r²SCAN+D3(BJ)-ATM gives tetragonal intermetallic ZrNbSn in #139 (biaxially strained by +2% in the (110) plane) an electronic density of states near the Fermi level (within about 0.2 eV) of 0.539 states/eV per atom, a total energy per atom referenced to zero strain of 16.58 meV per atom and a ⟨σ∥⟩ (tension positive) of 6.044 GPa.